PBEsol gives Co3PdNi3 [R3, rhombohedral] a formation energy of 0.0 eV/atom.
PBE gives NbTiN2 [R3m, rhombohedral] (remark: doubtful: it includes the strain energy of another functional's geometry) a formation energy of -1.1 eV/atom.
PBE gives TiSiC2 [P3m1] (remark: doubtful: it includes the strain energy of another functional's geometry) a formation energy of -0.1 eV/atom.
SevenNet-0 (machine-learned potential) gives ZrSn2GeO8 [I-4, tetragonal] a formation energy of -2.0 eV/atom.
PBEsol gives HfFeH2 [Cmmm, orthorhombic] (remark: doubtful) a formation energy of -0.3 eV/atom.
PBE+D3(BJ) gives ordered CdSe0.4Te0.6 [R3m, rhombohedral] a formation energy of -0.4 eV/atom.
PBE predicts that K2Na2OI2 [I4/mmm, tetragonal] has a formation energy of -1.3 eV/atom.
PBE gives Cs2LiScCl6 [R-3m, rhombohedral] (remark: doubtful: it includes the strain energy of another functional's geometry) a formation energy of -2.1 eV/atom.
LDA predicts that Ca3CTe [Pm-3m, cubic] has a formation energy of -0.7 eV/atom.
LDA predicts that CdHg4SeTe4 [R-3m, rhombohedral] has a formation energy of -0.1 eV/atom.
LDA gives YTiO3 [R3c] a formation energy of -3.6 eV/atom.
PBE predicts that TaSi3C2Ge2 [P3m1, trigonal] has a formation energy of 0.2 eV/atom.
SevenNet-0 (machine-learned potential) predicts that AlBN2 [P-6m2] (remark: doubtful: it includes the strain energy of another functional's geometry) has a formation energy of -0.5 eV/atom.
PBE gives HfGeZr2S8 [P-42m, tetragonal] a formation energy of -1.1 eV/atom.
LDA gives KAgBr2 [P-3m1, trigonal] a formation energy of -1.3 eV/atom.
r2SCAN predicts that Li2PbTiO4 [I-4m2] (remark: doubtful: it includes the strain energy of another functional's geometry) has a formation energy of -2.2 eV/atom.
PBE predicts that macedonite (lead titanium oxide) (remark: doubtful: it relaxed to a cell whose proportions differ from the given one's by over 8%) has a formation energy of -2.3 eV/atom. In the lab, it shows a formation enthalpy of -1198.7 kJ/mol, or -2.4847 eV/atom (macedonite, 298.15 K).
PBE gives Hf6TaCr3B8 [P6/mmm] a formation energy of -0.6 eV/atom.
PBE predicts that RuNb2N3 [P-62m, hexagonal] has a formation energy of -0.4 eV/atom.
PBEsol predicts that MgGa2As2 [Cmmm, orthorhombic] (remark: doubtful: it includes the strain energy of another functional's geometry) has a formation energy of 0.1 eV/atom.
PBE+U gives Gd2AgGe3 [Fmmm, orthorhombic] a formation energy of -0.6 eV/atom.
PBEsol predicts that Ta3Mo5Si8 [Pmm2, orthorhombic] (remark: doubtful: it includes the strain energy of another functional's geometry) has a formation energy of -0.3 eV/atom.
r2SCAN predicts that GdRu2Ge2 [I4/mmm, tetragonal] has a formation energy of -0.7 eV/atom.
MACE-MPA-0 (machine-learned potential) predicts that Zr3NbN4 [Imma, orthorhombic] has a formation energy of -1.6 eV/atom.
vdW-DF-cx gives zinc aluminum sulfide (ZnAl2S4) [Fd-3m, cubic] a formation energy of -1.3 eV/atom.
PBEsol gives TaSTe [P-6m2, hexagonal] (remark: doubtful: it includes the strain energy of another functional's geometry) a formation energy of -0.7 eV/atom.
SevenNet-l3i5 (machine-learned potential) gives MnAl3N [P4/mmm] (remark: doubtful: it relaxed to a cell whose proportions differ from the given one's by over 8%) a formation energy of -0.2 eV/atom.
r2SCAN predicts that KLaZr2O6 [P4/mmm] (remark: doubtful) has a formation energy of -3.5 eV/atom.
PET-MAD-S 1.6 (machine-learned potential) gives ordered Ta0.5Nb0.5C [Cm, monoclinic] a formation energy of -0.7 eV/atom.
PBEsol predicts that SiWS5 [I4mm, tetragonal] has a formation energy of 0.1 eV/atom.
PBE predicts that ordered PtIn1.5Al0.5 [Cmmm, orthorhombic] (remark: doubtful: it includes the strain energy of another functional's geometry) has a formation energy of -0.5 eV/atom.
PBE gives Cs2VPbCl6 [Fm-3m, cubic] (remark: doubtful: it includes the strain energy of another functional's geometry) a formation energy of -1.5 eV/atom.